DFT results

The reaction Si-O + HCl → Si-Cl + H-O of one molecule with one Si-O bond in normal-density SiO₂ continuous random network generated by bond switching (before reaction, molecule adjacent to a single bond of length 1.62 Å selected for low TS energy, target Si bound to 4 O, departing O bound to 2 Si with a bond angle of 122°) was studied in r²SCAN+rVV10 (remark: the glass is a bond-switching model), where its distance of the departing oxygen atom from the attacked silicon atom equals 1.64 Å, its Si–Cl distance (attacked atom to the molecule's Cl) equals 3.50 Å, its distance of the transferred hydrogen atom from the molecule's chlorine atom equals 1.29 Å and its separation between the departing oxygen and the hydrogen being transferred equals 1.88 Å. The reaction Si-OH + HBr → Si-Br + H2O of one molecule with one Si-OH bond in amorphous SiO2 with one OH group to six Si (modelled as Si36O75H6) (at one 1.61 Å bond picked as typical, with the attacked Si bonded to 4 O, and the leaving O to 1 H and 1 Si at an angle of 120° to the bond, at the transition state) was studied in r²SCAN+rVV10 (remark: the glass is a bond-switching model; leaves out any barrier to the bond's final parting), where its distance of the departing oxygen atom from the attacked silicon atom equals 1.72 Å, its Si–Br distance (attacked atom to the molecule's Br) equals 3.00 Å, its distance of the transferred hydrogen atom from the molecule's bromine atom equals 1.84 Å and its separation between the departing oxygen and the hydrogen being transferred equals 1.10 Å. The reaction Si-O + H2 → Si-H + H-O of one molecule with one Si-O bond in glassy MgSiO₃ (first-order saddle point, one 1.63 Å bond chosen as representative, attacked Si (4 O), leaving O (1 Si, 2 Mg, at 117° and 125° to the bond)) was studied in r²SCAN+rVV10 (remark: a learned potential made the glass; other bonds change too; the highest of 3 saddles; a higher saddle may lie on the way), where its distance of the departing oxygen atom from the attacked silicon atom equals 1.75 Å, its r(Si_attacked–H_mol) for the molecule's attacking atom equals 2.17 Å, its attacking hydrogen–transferred hydrogen separation equals 1.62 Å and its separation between the departing oxygen and the hydrogen being transferred equals 0.99 Å. The reaction Si-O + CH3OH → Si-OCH3 + H-O of one molecule with one Si-O bond in phosphorus-doped oxide (PSG) with 1 P per 8 Si (Si₃₂P₄O₇₄ cell) (product of attack on a representative 1.61 Å Si–O bond, attacked Si initially coordinated by 4 O, leaving O by 2 Si at 132° to that bond) was studied in r²SCAN+rVV10 (remark: the glass is a bond-switching model), where its distance of the departing oxygen atom from the attacked silicon atom equals 2.99 Å, its Si–O distance (attacked atom to the molecule's O) equals 1.62 Å, its distance of the transferred hydrogen atom from the molecule's oxygen atom equals 3.24 Å and its separation between the departing oxygen and the hydrogen being transferred equals 0.97 Å.